Electrons in CaGeF6 (R-3) was studied in r2SCAN + spin-orbit coupling, where its Seebeck coefficient S at T = 600 K and doping concentration 1e+18 cm⁻³ equals -534 μV/K, its Seebeck coefficient S at T = 600 K and doping concentration 1e+19 cm⁻³ equals -338 μV/K, its Seebeck coefficient S at T = 600 K and doping concentration 1e+20 cm⁻³ equals -156 μV/K and its Seebeck coefficient S at T = 600 K and doping concentration 1e+21 cm⁻³ equals -42 μV/K.
Conduction electrons in CaTi$_4$O$_9$ (P4/n) was studied in HSE06 + spin-orbit coupling, where its Seebeck coefficient S at T = 600 K and doping concentration 1e+18 cm⁻³ equals -679 μV/K, its Seebeck coefficient S at T = 600 K and doping concentration 1e+19 cm⁻³ equals -480 μV/K, its Seebeck coefficient S at T = 600 K and doping concentration 1e+20 cm⁻³ equals -283 μV/K and its Seebeck coefficient S at T = 600 K and doping concentration 1e+21 cm⁻³ equals -96 μV/K.
Within r2SCAN + spin-orbit coupling, conduction electrons in rutile-type zinc fluoride is found to have a Seebeck coefficient S at T = 600 K and doping concentration 1e+18 cm⁻³ of -481 μV/K, a Seebeck coefficient S at T = 600 K and doping concentration 1e+19 cm⁻³ of -286 μV/K and a Seebeck coefficient S at T = 600 K and doping concentration 1e+20 cm⁻³ of -114 μV/K.
Electrons in rock-salt BaS (Fm-3m) was studied in r2SCAN + spin-orbit coupling, where its Seebeck coefficient S at T = 600 K and doping concentration 1e+18 cm⁻³ equals -593 μV/K, its Seebeck coefficient S at T = 600 K and doping concentration 1e+19 cm⁻³ equals -396 μV/K, its Seebeck coefficient S at T = 600 K and doping concentration 1e+20 cm⁻³ equals -206 μV/K and its Seebeck coefficient S at T = 600 K and doping concentration 1e+21 cm⁻³ equals -65 μV/K.
Within HSE06 + spin-orbit coupling, conduction electrons in Hf$_2$ZrSe$_6$ (C2/m) is found to have a Seebeck coefficient S at T = 600 K and doping concentration 1e+18 cm⁻³ of -620 μV/K, a Seebeck coefficient S at T = 600 K and doping concentration 1e+19 cm⁻³ of -424 μV/K, a Seebeck coefficient S at T = 600 K and doping concentration 1e+20 cm⁻³ of -232 μV/K and a Seebeck coefficient S at T = 600 K and doping concentration 1e+21 cm⁻³ of -74 μV/K.
Conduction electrons in MgNb$_2$O$_4$ (Pbcm) was studied in r2SCAN + spin-orbit coupling, where its Seebeck coefficient S at T = 600 K and doping concentration 1e+18 cm⁻³ equals -723 μV/K, its Seebeck coefficient S at T = 600 K and doping concentration 1e+19 cm⁻³ equals -525 μV/K, its Seebeck coefficient S at T = 600 K and doping concentration 1e+20 cm⁻³ equals -328 μV/K and its Seebeck coefficient S at T = 600 K and doping concentration 1e+21 cm⁻³ equals -143 μV/K.
Holes in Bi$_2$Sn$_5$S$_8$ (P-3m1) was studied in HSE06 + spin-orbit coupling, where its Seebeck coefficient S at T = 600 K and doping concentration 1e+18 cm⁻³ equals 75 μV/K, its Seebeck coefficient S at T = 600 K and doping concentration 1e+19 cm⁻³ equals 82 μV/K, its Seebeck coefficient S at T = 600 K and doping concentration 1e+20 cm⁻³ equals 106 μV/K and its Seebeck coefficient S at T = 600 K and doping concentration 1e+21 cm⁻³ equals 31 μV/K.
Within r2SCAN + spin-orbit coupling, electrons in InSb2S4F (C2/m) is found to have a Seebeck coefficient S at T = 600 K and doping concentration 1e+18 cm⁻³ of -524 μV/K, a Seebeck coefficient S at T = 600 K and doping concentration 1e+19 cm⁻³ of -328 μV/K, a Seebeck coefficient S at T = 600 K and doping concentration 1e+20 cm⁻³ of -150 μV/K and a Seebeck coefficient S at T = 600 K and doping concentration 1e+21 cm⁻³ of -54 μV/K.
Conduction electrons in Ba$_3$MgGe$_2$ (Ibam) was studied in r2SCAN + spin-orbit coupling (remark: The undoped crystal's own electrons and holes change the coefficient by 10 μV/K or more up to 10¹⁹ per cm³ at 600 K and up to 10²⁰ at 900 K, and the second set's often at heavier doping and lower temperature too. Those values hang on the gap, and on giving electrons and holes the same relaxation time. r2SCAN usually makes a gap too narrow. HSE06 gives these bands a gap of 0.46 eV), where its Seebeck coefficient S at T = 600 K and doping concentration 1e+18 cm⁻³ equals -146 μV/K, its Seebeck coefficient S at T = 600 K and doping concentration 1e+19 cm⁻³ equals -242 μV/K, its Seebeck coefficient S at T = 600 K and doping concentration 1e+20 cm⁻³ equals -139 μV/K and its Seebeck coefficient S at T = 600 K and doping concentration 1e+21 cm⁻³ equals -92 μV/K.
Holes in AgIn(SO$_4$)$_2$ (C2/m) was studied in r2SCAN + spin-orbit coupling (remark: The holes are so heavy that they may hop rather than move in bands, which the calculation assumes), where its Seebeck coefficient S at T = 600 K and doping concentration 1e+18 cm⁻³ equals 811 μV/K, its Seebeck coefficient S at T = 600 K and doping concentration 1e+19 cm⁻³ equals 613 μV/K, its Seebeck coefficient S at T = 600 K and doping concentration 1e+20 cm⁻³ equals 414 μV/K and its Seebeck coefficient S at T = 600 K and doping concentration 1e+21 cm⁻³ equals 211 μV/K.
Within HSE06 + spin-orbit coupling, holes in YGaI (P-3m1) is found to have a Seebeck coefficient S at T = 600 K and doping concentration 1e+18 cm⁻³ of -78 μV/K, a Seebeck coefficient S at T = 600 K and doping concentration 1e+19 cm⁻³ of -78 μV/K, a Seebeck coefficient S at T = 600 K and doping concentration 1e+20 cm⁻³ of -72 μV/K and a Seebeck coefficient S at T = 600 K and doping concentration 1e+21 cm⁻³ of 31 μV/K.
Within r2SCAN + spin-orbit coupling, electrons in CoSc7Cl12 (R-3) (remark: The undoped crystal's own electrons and holes change the coefficient by 10 μV/K or more up to 10²⁰ per cm³ at 300 K, up to 10²¹ at 600 K and up to 10²¹ at 900 K, and the second set's often at heavier doping and lower temperature too. Those values, of which some even have their sign reversed, hang on the gap, and on giving electrons and holes the same relaxation time. r2SCAN usually makes a gap too narrow. HSE06 gives these bands a gap of 0.65 eV; The electrons are so heavy that they may hop rather than move in bands, which the calculation assumes) is found to have a Seebeck coefficient S at T = 600 K and doping concentration 1e+18 cm⁻³ of 212 μV/K, a Seebeck coefficient S at T = 600 K and doping concentration 1e+19 cm⁻³ of 211 μV/K, a Seebeck coefficient S at T = 600 K and doping concentration 1e+20 cm⁻³ of 194 μV/K and a Seebeck coefficient S at T = 600 K and doping concentration 1e+21 cm⁻³ of -43 μV/K.